Computed values

When LiMg2Ga in Fm-3m (r2SCAN structure) is calculated with HSE06 + Boltzmann transport with a constant mean free path (remark: the same calculation in r2SCAN missed its lab check), the ordinary Hall coefficient R0 in the weak-field limit at 295 K (negative for electron-like carriers) is -0.133 ×10⁻¹⁰ m³/C.
When tetragonal ZrO2 (P42/nmc) with cation sites 6.25% occupied by Al and O sites 1.56% vacant for compensation and 3.12% vacant uncompensated (fully relaxed, single Zr30Al2O61 SQS) is calculated with DFT (LDA) (remark: not checked against measurements), the pseudocubic lattice parameter, shortest axis is 5.006 Å, the second-longest pseudocubic lattice parameter is 5.009 Å and the largest of the three pseudocubic cell lengths is 5.083 Å.
When a F(O)-H(i) pair in monoclinic HfO2 (charge -2, at a 4-fold site of O, C1 symmetry, local vibrational mode: the 2nd highest of 3) is calculated with RPBE at r2SCAN's lattice, the ω_harm is 1401 cm-1.
When a single Mg-for-Ni substitution 4.2 Å under the mixed Al–Ni termination of NiAl(110) is calculated with r2SCAN+rVV10 on rescaled rev-vdW-DF2 geometries (remark: the same calculation in rev-vdW-DF2 missed its lab check on pure metals), the Mg-for-Ni substitutional energy E_subst (reference states: pure solid Mg, pure ferromagnetic solid Ni) is 2.19 eV.
When one Pd atom on free-standing pristine monolayer 1T-HfS2 is calculated with rev-vdW-DF2 on r2SCAN+rVV10 geometries (remark: the same calculation in r2SCAN+rVV10 missed its lab check), the binding strength at the deepest site, measured from the isolated atom (positive if bound) is 3.41 eV.
When the gas-phase dissociative electron attachment e⁻ + SnCl3(OCH2CF3) → SnCl3 + OCH2CF3⁻ is calculated with PBE0-D3(BJ)//ωB97X-D3(BJ) (remark: not checked against measurements), the Eth (thermochemical, 0 K) is 0.59 eV.
When the conversion of adsorbed CH2C(CH)O and adsorbed oxygen into adsorbed CH2C(C)O and adsorbed OH on Rh(111) is calculated with r2SCAN+rVV10//rev-vdW-DF2 (remark: not checked against measurements; the slab's lower magnetic state isn't used), the reaction energy at infinite separation of the adsorbed species is 0.12 eV.
We ran RPBE//rev-vdW-DF2 on CH2CH(ads) → CH2C(ads) + H(ads) on C54-TiSi2(131) (Si/Ti termination, a < b < c) and found that its activation barrier relative to the adsorbed reactant is 0.79 eV.
When Rh_Pt defect in a free-standing 1T-PtS2 monolayer is calculated with rev-vdW-DF2, the charge state with the lowest formation energy at midgap EF is -1 e.
When La–Gd co-doped polar o-phase ZrO2 (Pca2_1) with La on 3.12% and Gd on 3.12% of cation sites, compensated by vacancies on 1.56% of O sites (zero external stress, one special quasi-random Zr30LaGdO63 cell, domain-wall-free switching with interchange of the spacer and polar layers) is calculated with r2SCAN+rVV10 (remark: not checked against measurements), the energy barrier for polarization reversal is 38.6 meV per formula unit, the relative energy of the reversed state (initial state = 0, dopants not redistributed) is 18.4 meV per formula unit and the c-axis spontaneous polarization, half the polarization change on switching is 47.4 μC/cm2.
We ran DFT-PBEsol on intermetallic IrIn3 in P42/mnm (geometry optimized at the r²SCAN level) and found that its average carrier speed at the Fermi level is 4.38 ×10⁵ m/s.
We ran transition-state theory on ωB97M-V//PBE0-D3(BJ) on the gas-phase reaction Nb(NMe2)5 + HF → NbF(NMe2)4 + HNMe2 (remark: not checked against measurements; the reactants first form a complex; the barrier from the reactants' complex may be much higher) and found that its common logarithm of the pseudo-unimolecular rate constant in s⁻¹ at 300 °C with the co-reactant at 100 Pa is 6.7 and its common logarithm of the pseudo-unimolecular rate constant in s⁻¹ at 400 °C with the co-reactant at 100 Pa is 6.1.
We ran B2GP-PLYP-D3(BJ)//ωB97X-D3(BJ) on gaseous TiCl(NMe2)2 (name: chlorobis(dimethylamido)titanium) (remark: not checked against measurements; an electronic state is unsure) and found that its vertical electron affinity EA_v is -0.09 eV.
We ran r2SCAN+rVV10//rev-vdW-DF2 on Mo(CO)6 on the (110) surface of molybdenum precovered with 9.1 oxygen atoms per nm² (A = 1.75 nm²) (remark: the same calculation in rev-vdW-DF2 missed its lab check on clean surfaces) and found that its adsorbate binding energy (negative = attractive) is -3.83 eV and its change in E_ads with respect to the pristine surface (positive = less strongly bound) is 1.43 eV.
We ran DFT (r2SCAN) on an O atom (bonded to 2 In, 1 Ga and 1 Zn; to 1 In, 1 Ga and 1 Zn without the defect; 3.98 Å from the defect) at an O vacancy holding one H (charge +1; as H on metal; the missing O was bonded to 1 In, 1 Ga and 2 Zn; nearest metals Ga at 1.9 Å, In at 2.3 Å, Zn at 2.6 Å, Zn at 3.1 Å and In at 3.6 Å) in a-InGaZnO4 (remark: such values missed their lab check; a learned potential made the glass; includes a lasting rearrangement of the glass) and found that its ¹⁷O C_Q is 2.46 MHz and its asymmetry ηQ of the quadrupole coupling tensor is 0.40.
When the reaction NO* → N* + O* on Si-terminated NiSi2(111) is calculated with r2SCAN+rVV10//rev-vdW-DF2 (remark: the same calculation in rev-vdW-DF2 missed its lab check; the surface itself rearranges), the activation barrier relative to the adsorbed reactant is 0.40 eV.